Computed values

crystal & space group & method & E_form [eV atom⁻¹] \\
\hline
rhombohedral GaInS2 & R3m & r2SCAN+D4 & -0.74 \\